A surface Ti atom (bonded to 6 O; 1.5 Å below the adsorbate-free surface's top heavy atom; Ti-O 1.83 to 2.18 Å) beside intact adsorbed ZrCl4 on TiO₂(001) (anatase, hydroxylated, terminal OH at 4.7 nm⁻²) (adsorbed at an areal density of 0.78/nm²) was studied in HSE06 ΔSCF on r2SCAN+rVV10 geometries (remark: its lab check passed, but had no case like this; the real surface's full reconstruction is left out; less sure, as electrons probably drifted into a level that the hole pulls down; less sure for a transition metal in a compound), where its core-level Ti 2p3/2 binding-energy shift (relative to the substrate's own line) equals 0.01 eV. The reaction TiCl4 → TiCl3* + Cl* (dissociative adsorption) on clean a-InGaZnO₄ slab (cell area 1.16 nm²) was studied in r2SCAN+rVV10 (remark: one patch of a glass that a learned potential made; so low a frequency is only rough), where its lower bound on the transition state's imaginary frequency equals 92 cm-1. the reaction MoCp(CO)2(NO)* → MoCp(CO)(NO)* + CO* on Mo(110) precovered with 6.8 O per nm² (supercell area of 1.75 nm²) was studied in r2SCAN+rVV10//rev-vdW-DF2 (remark: the same calculation in rev-vdW-DF2 missed its lab check on clean surfaces' barriers; the barrier may be too high, as the path starts above the reactants' lowest state), where its energy of the transition state relative to the gas-phase reactant equals -5.20 eV and its energy of the transition state less that on the clean surface, both relative to the gas equals 1.03 eV. the reaction Si2H6* → SiH3SiH2* + H* on Si-terminated C54-TiSi2(111) precovered with 3.9 (Cp) per nm² (supercell area of 1.82 nm²) was studied in rev-vdW-DF2 (remark: this method missed its lab check on clean surfaces' barriers; the layer has a lower arrangement that the search missed; the saddle has no imaginary mode on a rigid slab; getting through the layer probably has a higher barrier), where its activation barrier from the adsorbed reactant equals 0.73 eV and its energy of the transition state relative to the gas-phase reactant equals 0.39 eV. Within r2SCAN meta-GGA, 3C-SiC (F-43m) with In on 6.25% of the C sites (3.0×10²¹ cm⁻³) (periodic array of neutral dopants, at the undoped r2SCAN lattice, no spin-orbit coupling) (remark: not checked against measurements; the valence band edge is ill-defined) is found to have a calculated mean energy of the majority-spin In p level in the gap (above the valence band edge) of 1.32 eV, a calculated bottom of the majority-spin In p level in the gap (above the valence band edge) of 0.85 eV, a calculated top of the majority-spin In p level in the gap (above the valence band edge) of 1.77 eV, a filling of the majority-spin In p level in the gap of 89 % and a share on In of the majority-spin In p level in the gap of 31 %. An O atom (bonded to 2 In, 1 Ga and 1 Zn; 2.22 Å from the defect) at an O vacancy with one H 4.0 Å away (charge -1; as H on metal; the missing O was bonded to 2 In and 2 Zn; the metals nearest to the vacant site are Ga at 1.6 Å, In at 1.6 Å, Zn at 2.1 Å, Ga at 3.2 Å and Zn at 3.4 Å) in amorphous In-Ga-Zn oxide (In:Ga:Zn = 3:1:1) was studied in HSE06 on r2SCAN geometries (remark: such values missed their lab check; a learned potential made the glass; it may ionize in a larger cell; metals trap two of the electrons, and in HSE06 such forms are almost never as stable as charge +1), where its quadrupole coupling C_Q of ¹⁷O equals 2.72 MHz. Within r2SCAN molecular dynamics, one impact of a neutral 25 eV Ar atom on rearranged form of amorphous SiO2 with OH (incident along the normal, on a line that passes 1.06 Å from O 2.2 Å below the top and 1.50 Å from Si 2.4 Å below the top, slab at 0 K) (remark: not checked against measurements; the total energy wasn't well conserved; one trajectory, not a mean; a learned potential made the glass) is found to have a kinetic energy of the reflected Ar of 2.89 eV and a share of its energy that the reflected Ar keeps of 11.6 %. the gas-phase insertion CuI + SiCl2 → Cu(SiCl2I) was studied in PBE0-D3(BJ)//ωB97X-D3(BJ) (remark: the same calculation in ωB97M-V missed its lab check on activation energies), where its transition-state enthalpy at 298 K (relative to the separated reactants, singlet path, step 2 of 2) equals -116.9 kJ/mol. Within LC-ωPBE-D3(BJ)/SMD//B3LYP-D4, Ge–O scission by OH⁻(aq) in the Ge(OH)F₂-OSiH₃ cluster representing the oxide of SiGe (plus 3 explicit H2O, etchant conc. 1 M, proceeding associatively) (remark: this method missed its lab check) is found to have a Gibbs energy barrier at 25 °C (largest rise from the reactants or any minimum reached first) of 55.0 kJ/mol and a log10 of the Eyring rate per bond in s⁻¹ (25 °C, 1 mol/L of etchant) of 3.2. Within rev-vdW-DF2, SiH2I adsorbed on Ru/Si-terminated CsCl-type RuSi(110) precovered with 3.1 PF3 per nm² (supercell area of 0.97 nm²) is found to have a shortest bond from adsorbate Si to surface Ru of 2.38 Å, a shortest bond from adsorbate I to surface Ru of 2.83 Å, a Si-H bond length within the adsorbate of 1.50 Å and a Si-I bond length within the adsorbate of 2.61 Å. Within PBE0-D3(BJ)//ωB97X-D3(BJ), the gas-phase protolysis SiHFI2 + HF → SiF2I2 + H2 is found to have a reaction enthalpy at 298 K of -119.5 kJ/mol. BaSnO₃ (perovskite) (pseudomorphic (111) layer, equibiaxial strain +2%, crystal symmetry R-3m, pseudocubic axis convention a ≤ b ≤ c) was studied in r2SCAN+rVV10 (remark: this method missed its lab check; functionals give different space groups; r2SCAN+rVV10 missed a lab check of how strain shifts anatase's soft mode), where its soft-mode share of the ionic permittivity along a equals 0.30 and its soft-mode share of the ionic permittivity along b equals 0.30. An O vacancy (charge 0; 0.6 Å into the amorphous SiO2 from the interface; nearest its centre are O at 1.4 Å, O at 2.1 Å and Hf at 2.3 Å) in a stack of amorphous SiO₂ with an orthorhombic Hf₀.₅Zr₀.₅O₂(100) overlayer was studied in PBEsol on HSE06 geometries (remark: atoms' shifts narrowly missed their lab check; one small model of the interface; the alloy is an ordered stand-in; includes a wider rearrangement of the stack), where its initial-state O 1s binding-energy shift caused by the defect (one atom 3.3 Å from the defect's centre) equals -0.31 eV, its initial-state Zr 3d binding-energy shift caused by the defect (one atom 3.5 Å from the defect's centre) equals -0.17 eV, its initial-state Si 2p binding-energy shift caused by the defect (one atom 3.6 Å from the defect's centre) equals 0.03 eV and its initial-state Zr 3d binding-energy shift caused by the defect (one atom 3.8 Å from the defect's centre) equals 0.16 eV. One impact of a neutral 25 eV F atom on p(2×2)-reconstructed clean Si(100) with buckled dimers (normal incidence, aimed 0.1 Å from the topmost Si atom, impact parameters 0.10 Å to top-layer Si and 1.82 Å to Si lying 1.4 Å below the top, slab temperature 0 K, depth measured from the topmost host atom (negative above it)) was studied in r2SCAN molecular dynamics (remark: the pseudopotentials make the closest collision's repulsion too low; one trajectory, not a mean), where its gain in potential energy (at 80.1 fs) equals 14.14 eV and its gain in potential energy (at 330.5 fs) equals 14.30 eV. P_Al at the IrAl(110)/α-quartz SiO₂(0001) coincidence interface with O-terminated SiO₂ (Γ = 1/1.27 atoms/nm², 10:6 interface supercell, twisted by 0°, SiO₂ lattice strained 1.4% and -0.6%) was studied in r2SCAN meta-GGA (remark: not checked against measurements; an idealized interface, with no sites tried inside the SiO2; the partner has distorted; the host has moments that may be an artifact; the conductor would break within itself first; the fracture surfaces are metastable; the bare oxygen-rich face may have a lower form), where its free-surface segregation energy from a substitutional site in bulk IrAl (negative if bound) (solute on the IrAl fracture surface) equals -4.75 eV. Within transition-state theory on PBEsol with r2SCAN+rVV10's prefactor, a single Co adatom on Ta(110) with Mg in a quarter of its top layer (remark: not checked against measurements; functionals disagree on its spin; the added element's arrangement is assumed) is found to have a rate per path of hopping in the easiest direction (25 °C) of 1.2e-15 s⁻¹, a rate per path of hopping in the easiest direction (100 °C) of 4.4e-10 s⁻¹, a rate per path of hopping in the easiest direction (250 °C) of 0.00095 s⁻¹ and a rate per path of hopping in the easiest direction (400 °C) of 3.1 s⁻¹. An O atom (bonded to 3 In and 1 Zn; 3.36 Å from the defect) at interstitial H (charge +1; as a hydroxyl; nearest metals Zn at 2.5 Å, In at 2.6 Å, In at 2.6 Å, In at 3.3 Å and Zn at 3.4 Å) in amorphous In-Ga-Zn oxide (In:Ga:Zn = 4:1:1) was studied in HSE06 on r2SCAN geometries (remark: such values missed their lab check; a learned potential made the glass), where its quadrupole coupling C_Q of ¹⁷O equals -2.89 MHz. The band of the rock of CH3 bonded to N (the lower in wavenumber of 2 such; 3 modes per cell) at the reacting site after the step SiMe3(NMe2) → SiMe3* + NMe2* on GaAs(110) (bare) (1.4 nm² surface cell) was studied in DFT (PBEsol) (remark: not checked against measurements; the product may have lower forms), where its infrared intensity (per cell, field normal to the surface) equals 2.1 km/mol. Within optB86b-vdW, a bilayer of GaSe-type Ga2SeTe (Se-Ga-Ga-Te from the bottom) in AbbA BaaB stacking (stacking notation starts at the bottom, capitals mark anions) (remark: not checked against measurements) is found to have an electrostatic potential step (vacuum above minus below) of 666.4 mV, an interlayer shear mode of rigid layers of 12.0 cm-1 and an interlayer breathing mode of rigid layers of 23.7 cm-1. Mg on Al's site next to Y on Al's site in wurtzite AlN in P63mc (charge +1, spin 1, about C1 symmetry, nucleus: Al with 4 N at 1.86 to 1.94 Å, 4.69 Å from the atom with the most spin) was studied in r2SCAN on HSE06 geometries, where its quadrupole coupling eQVzz/h of ²⁷Al equals 8.32 MHz and its net spin on the atom (in its Voronoi cell) equals -0.001 electrons. Within RPBE//rev-vdW-DF2, the reaction Ir(EtCp)(chd)* → Ir(chd)* + (EtCp)* on Ir(211) precovered with 1.6 (EtCp) per nm² (1.82 nm² cell, chd: 1,3-cyclohexadiene) (remark: the barrier may be far too high, as the path may not begin at the reactant's lowest pose; it binds differently on the clean surface) is found to have an energy of the transition state less that on the clean surface, both relative to the gas of 3.95 eV. aqueous [Ge(C7H4O3)(OH)3]⁻ (trigonal bipyramidal, singlet, ligand bound by 1 carboxyl O and 1 phenolic O; ligand, in any protonation state: salicylate) was studied in B3LYP-D4/C-PCM with no outer waters, where its bond length from Ge to the ligand's phenolic O equals 1.838 Å, its bond length from Ge to the ligand's carboxyl O equals 1.947 Å, its shortest bond length from Ge to hydroxide equals 1.803 Å and its longest bond length from Ge to hydroxide equals 1.854 Å. Within PBEsol ΔSCF on r2SCAN+rVV10 geometries, a Cl atom (bonded to 2 Al of the surface; one of 2 alike) of the adsorbed product of the step WCl4* → WCl3* + Cl* (earlier: WCl5 dissociates at its bond to Cl) on bare Al(111) (coverage 0.91 per nm²) (remark: its lab check passed, but had no case like this; the product may have lower forms) is found to have a core-level Cl 2p3/2 binding energy (from the Fermi level, calibrated to one measured line) of 199.12 eV. Within RPBE//rev-vdW-DF2, the reaction MoO2Br2* → MoOBr2* + O* on Si-terminated tetragonal MoSi2(112) precovered with 6.5 CH3 per nm² (1.24 nm² cell) (remark: the layer has a lower arrangement that the search missed; the saddle has no imaginary mode on a rigid slab; the surface itself rearranges; the layer rearranges into a higher form than its reference, and a lower one may exist; may include a further rebuilding of the surface) is found to have an energy of the transition state relative to the gas-phase reactant of 1.66 eV and an energy of the transition state less that on the clean surface, both relative to the gas of 2.70 eV. Fe impurity in cobalt disilicide in Fm-3m (element-rich limits at μ_i = μ_i(pure element) or where a vacancy formation energy reaches zero, other compounds neglected) was studied in r2SCAN meta-GGA (remark: not checked against measurements), where its equilibrium activation energy of diffusion as an interstitial, from its most stable site (Co-rich) equals 2.80 eV and its equilibrium activation energy of diffusion as an interstitial, from its most stable site (Si-rich) equals 2.80 eV. Within transition-state theory on r2SCAN+rVV10, one Ne atom in amorphous Y2Si2O7 (at one cell's bottleneck, in a ring of 3 Y, 2 Si and 5 O atoms, centred 1.42 Å from the nearest atom of the undisturbed glass, closest contact Ne to O 2.32 Å) (remark: not checked against measurements; a learned potential made the glass; bonds of the glass change; uncertain by an order of magnitude or more; a real film may be far more permeable) is found to have a log10 of the permeability in mol/(m s Pa) (that cell's, dilute gas, 25 °C) of -36.8, a log10 of the permeability in mol/(m s Pa) (that cell's, dilute gas, 200 °C) of -28.4, a log10 of the permeability in mol/(m s Pa) (that cell's, dilute gas, 400 °C) of -24.1 and a log10 of the permeability in mol/(m s Pa) (that cell's, dilute gas, 900 °C) of -19.8. Within r2SCAN with HSE06 band edges, tantalum-site copper in ferroelectric lithium tantalate (remark: less sure for a partly filled d or f shell; the carriers may be the host's own; a charge may not be stable; the host's gap is unsure; this method missed its lab check) is found to have a transition level above valence band (+4/+3) of 0.60 eV and a transition level below conduction band (+4/+3) of 4.84 eV. Within HSE06-D3(BJ)//r2SCAN+rVV10, the etch step *YCl + HCl(g) → *YCl-Cl + H (on 1 O) (HCl splitting its H-Cl bond; once the site has reacted with 1 HCl) on clean bixbyite Y₂O₃(111) surface (cell area 1.94 nm²) (remark: not checked against measurements) is found to have an adsorption energy before reaction (negative if bound) of -0.42 eV and a reaction energy (from the separated reactants to the product) of -1.75 eV. Within PBEsol on r2SCAN geometries, gold interstitial in amorphous W₆₄B₂₀N₁₆ (initially placed in the largest voids and relaxed, averaged over sites) (remark: not checked against measurements; a learned potential made the glass; the glass settled further at some sites) is found to have a solution energy (against bulk Au) of 1.09 eV. Within r2SCAN+rVV10//rev-vdW-DF2, the cleavage of CH₂NH* into CH₂N* and H* on the Al/Cu-terminated (101) surface of θ-phase CuAl₂ (remark: not checked against measurements) is found to have a reaction energy (each species adsorbed separately) of -0.01 eV. Within r2SCAN molecular dynamics, the recoil ejection of Si from the surface of initially bare β-Si3N4(10-10), then modified (2 N replaced by 3 O: 0.8 per nm²) (kick along the outward normal to the Si atom, which has 3 Si-N and 1 Si-O bonds to the surface and lies 2.20 Å below the highest atom, 1.32 nm² cell at 0 K) (remark: not checked against measurements) is found to have an outward kinetic energy left to the Si once it has escaped (estimated after a recoil of 22.26 eV) of 0.74 eV and an outward kinetic energy left to the Si once it has escaped (estimated after a recoil of 23.89 eV) of 2.89 eV. H adatom on Rh(211) precovered with 10.1 H atoms per nm² (supercell area of 1.78 nm²) was studied in RPBE//rev-vdW-DF2 (remark: the same calculation in rev-vdW-DF2 missed its lab check on clean surfaces; the clean surface's cell may differ in width), where its change in adsorption energy from the clean surface (positive if weaker) equals 0.18 eV.